Compound & Space group & Functional & Remark & Mixing energy relative to AsSBr and AsSeBr in the P21/m structure [meV per atom] \\
\hline
As2SeSBr2 & Pm, #6 & TPSS & doubtful: it includes the strain energy of another functional's geometry & 2.389 \\